Simulation summary

Q: What does transition-state theory on r2SCAN+rVV10 give for the reaction Si-C + HCl → Si-Cl + H-C of one molecule with one Si-C bond in organosilicate glass (SiCOH) with CH2 as a quarter of its bridges (modelled as Si32C16O48H32) (at one 1.85 Å bond picked as typical, with the attacked Si bonded to 2 O and 2 C, and the leaving C to 2 H and 2 Si at angles of 110°, 110° and 111° to the bond) (remark: not checked against measurements; the glass is a bond-switching model; no tunnelling or back reaction)?
A: The log10 of the pre-exponential factor in s⁻¹ at 900 °C, including the zero-point contribution is 11.4.

Q: What does transition-state theory on r2SCAN+rVV10 give for the reaction Si-N + H2O → Si-OH + H-N of one molecule with one Si-N bond in hydrogenated amorphous silicon carbonitride (SiCN:H) with 39% H (modelled as Si36N22C28H54) (at one 1.79 Å bond picked for a low product, with the attacked Si bonded to 4 N, and the leaving N to 3 Si at angles of 112° and 127° to the bond) (remark: not checked against measurements; the glass is a bond-switching model; no tunnelling or back reaction)?
A: The log10 of the pre-exponential factor in s⁻¹ at 900 °C, including the zero-point contribution is 13.5.

Q: What does transition-state theory on r2SCAN+rVV10 give for the reaction Si-O + NH3 → Si-NH2 + H-O of one molecule with one Si-O bond in amorphous silicon oxycarbide with 9% C and no H (modelled as Si42C10O64) (at one 1.68 Å bond picked for a low transition state and for a low product, with the attacked Si bonded to 3 O and 1 C, and the leaving O to 2 Si at an angle of 125° to the bond) (remark: not checked against measurements; the glass is a bond-switching model; no tunnelling or back reaction)?
A: The log10 of the pre-exponential factor in s⁻¹ at 900 °C, including the zero-point contribution is 12.8.

Task: estimate the transition-state theory on r2SCAN+rVV10 result for the reaction P-O + H2 → P-H + H-O of one molecule with one P-O bond in phosphosilicate glass (P/Si molar ratio 0.125, simulated as Si32P4O74) (single representative site, bond length 1.55 Å, bond angle 145° at the leaving O, nearest neighbors 4 O for the attacked P and 1 P and 1 Si for the leaving O) (remark: not checked against measurements; the glass is a bond-switching model; the highest of 2 saddles; the H passes by way of another atom; a higher saddle may lie on the way; no tunnelling or back reaction).
Answer: log10 of the pre-exponential factor in s⁻¹ at 900 °C, including the zero-point contribution 12.3

Q: What does transition-state theory on r2SCAN+rVV10 give for the reaction Si-C + NH3 → Si-NH2 + H-C of one molecule with one Si-C bond in SiBCN glass (H atomic fraction 8%, model stoichiometry Si28B24N54C8H10) (at one 1.77 Å bond picked for a low transition state and for a low product, with the attacked Si bonded to 2 N and 1 C, and the leaving C to 1 B and 2 Si at angles of 110° and 117° to the bond) (remark: not checked against measurements; the glass is a bond-switching model; the attacked bond doesn't fully break; no tunnelling or back reaction)?
A: The log10 of the pre-exponential factor in s⁻¹ at 25 °C, including the zero-point contribution is 15.6, the log10 of the pre-exponential factor in s⁻¹ at 400 °C, including the zero-point contribution is 14.3 and the log10 of the pre-exponential factor in s⁻¹ at 900 °C, including the zero-point contribution is 13.9.

Q: What does transition-state theory on r2SCAN+rVV10 give for the reaction Si-O + H2S → Si-SH + H-O of one molecule with one Si-O bond in SiO2 glass (scission of a representative 1.62 Å bond, with 4 O around the attacked silicon and 2 Si subtending 142° at the leaving oxygen) (remark: not checked against measurements; a learned potential made the glass; no tunnelling or back reaction)?
A: The log10 of the pre-exponential factor in s⁻¹ at 900 °C, including the zero-point contribution is 11.9.

Q: What does transition-state theory on r2SCAN+rVV10 give for the reaction Si-F + H2O → Si-OH + HF of one molecule with one Si-F bond in FSG (SiOF) with 7 at.% F (modeled as Si36F8O68) (attack at Si bearing 1 F and 3 O, leaving F attached to 1 Si, at one 1.58 Å bond selected for a low-energy TS) (remark: not checked against measurements; the glass is a bond-switching model; no tunnelling or back reaction)?
A: The log10 of the pre-exponential factor in s⁻¹ at 900 °C, including the zero-point contribution is 13.1.

Q: What does transition-state theory on r2SCAN+rVV10 give for the reaction P=O + HF → P(F)-OH of one molecule with one P=O bond in BPSG dielectric containing three boron and two phosphorus atoms per 14 silicon atoms (represented by Si28B6P4O75) (at one 1.45 Å bond picked as typical, with the attacked P bonded to O at 1.45, O at 1.57, O at 1.57 and O at 1.58 Å, and the double bond's O to P at 1.45 Å, the 2nd of 2 such) (remark: not checked against measurements; the glass is a bond-switching model; no tunnelling or back reaction)?
A: The log10 of the pre-exponential factor in s⁻¹ at 25 °C, including the zero-point contribution is 12.8, the common logarithm of the rate constant in s⁻¹ at T = 400 °C, given a molecule neighboring the bond is 3.4, the log10(r/s⁻¹) for the per-bond rate r at 400 °C and an equilibrium gas pressure of 1 bar is 2.8, the log10 of the pre-exponential factor in s⁻¹ at 400 °C, including the zero-point contribution is 12.4, the common logarithm of the rate constant in s⁻¹ at T = 900 °C, given a molecule neighboring the bond is 7.1 and the log10(r/s⁻¹) for the per-bond rate r at 900 °C and an equilibrium gas pressure of 1 bar is 4.1.

Task: estimate the transition-state theory on r2SCAN+rVV10 result for the reaction Si-CH3 + HBr → Si-Br + CH4 of one molecule with one Si-CH3 bond in organosilicate glass (SiCOH) with two methyl groups to three Si (modelled as Si27C18O45H54) (at one 1.83 Å bond picked for a low transition state, with the attacked Si bonded to 3 O and 1 C, and the leaving C to 3 H and 1 Si at angles of 110°, 110° and 113° to the bond) (remark: not checked against measurements; the glass is a bond-switching model; no tunnelling or back reaction).
Answer: log10 of the pre-exponential factor in s⁻¹ at 25 °C, including the zero-point contribution 11.8, common logarithm of the rate constant in s⁻¹ at T = 400 °C, given a molecule neighboring the bond 0.8, log10(r/s⁻¹) for the per-bond rate r at 400 °C and an equilibrium gas pressure of 1 bar -4.1, log10 of the pre-exponential factor in s⁻¹ at 400 °C, including the zero-point contribution 12.3, common logarithm of the rate constant in s⁻¹ at T = 900 °C, given a molecule neighboring the bond 5.8 and log10(r/s⁻¹) for the per-bond rate r at 900 °C and an equilibrium gas pressure of 1 bar 0.2

Task: estimate the transition-state theory on r2SCAN+rVV10 result for the reaction Si-O + NH3 → Si-NH2 + H-O of one molecule with one Si-O bond in a-SiO2 with OH:Si = 1:6 (Si36O75H6 cell) (scission of a representative 1.62 Å bond, with 4 O around the attacked silicon and 2 Si subtending 137° at the leaving oxygen) (remark: not checked against measurements; the glass is a bond-switching model; no tunnelling or back reaction).
Answer: log10 of the pre-exponential factor in s⁻¹ at 900 °C, including the zero-point contribution 11.5

Task: estimate the transition-state theory on r2SCAN+rVV10 result for the reaction Hf-N + NH3 → Hf-NH2 + H-N of one molecule with one Hf-N bond in amorphous Hf2Si2O5N2 (at one 2.01 Å bond picked for a low transition state and for a low product, with the attacked Hf bonded to 4 O and 2 N, and the leaving N to 2 Si and 1 Hf at angles of 121° and 138° to the bond) (remark: not checked against measurements; a learned potential made the glass; other bonds change too; includes the molecule's move from another atom, where it may react more easily; rough, as the saddle's unstable mode wasn't resolved; the attacked bond doesn't fully break; a higher saddle may lie on the way; no tunnelling or back reaction).
Answer: log10 of the pre-exponential factor in s⁻¹ at 25 °C, including the zero-point contribution 13.9, log10 of the pre-exponential factor in s⁻¹ at 400 °C, including the zero-point contribution 13.1 and log10 of the pre-exponential factor in s⁻¹ at 900 °C, including the zero-point contribution 12.8

Q: What does transition-state theory on r2SCAN+rVV10 give for the reaction Si-H + H2O → Si-OH + H2 of one molecule with one Si-H bond in amorphous SiN:H containing 20 at.% hydrogen (modeled as Si44N62H26) (attack at Si bearing 1 H and 3 N, leaving H attached to 1 Si, at one 1.48 Å bond selected for a low-energy TS) (remark: not checked against measurements; the glass is a bond-switching model; other bonds change too; no tunnelling or back reaction)?
A: The log10 of the pre-exponential factor in s⁻¹ at 900 °C, including the zero-point contribution is 11.5.